Computed values

Ca(BF4)F (space group C2/c) by DFT-r2SCAN (remark: has imaginary modes) -> most imaginary phonon frequency -18 cm-1, highest phonon frequency 1172 cm-1, highest longitudinal phonon frequency at gamma 1172 cm-1
Zn4MnSe5 (space group Cm) by DFT-r2SCAN -> magnetic moment 0.00 μB per atom
MoO(SO4) (space group P-1) by r2SCAN+U and HSE06 -> electronic permittivity 5.11, ionic permittivity 4.55, refractive index 2.26, birefringence 1.229, reflectance below the gap 0.149, electronic polarisability 12.1 Å³ per formula unit
RbY₂CuS₄ (space group Cmcm, orthorhombic) by DFT-r2SCAN -> rms displacement at 298 K (Cu, a) 0.115 Å, rms displacement at 298 K (Cu, b) 0.114 Å, rms displacement at 298 K (Cu, c) 0.101 Å, rms displacement at 298 K (S, a) 0.085 Å, rms displacement at 298 K (S, b) 0.093 Å, rms displacement at 298 K (S, c) 0.095 Å